At the DFT-r2SCAN level, ordered YSe0.5S0.5 (R3m) shows a unit cell dimension a of 3.908 Å, a c-axis lattice parameter of 20.62 Å, a density ρ of 5.277 g/cc, a mean nearest-neighbour distance of 2.771 Å and an average nearest-neighbor distance around Y (CN = 6) of 2.840 Å.